According to r2SCAN, full-Heusler ScCo2Ge has a formation energy per atom of -0.4 eV/atom.
According to HSE06, Ba3Bi2Te2S4 [No. 166] has a calculated E_g (direct) of 1.18 eV.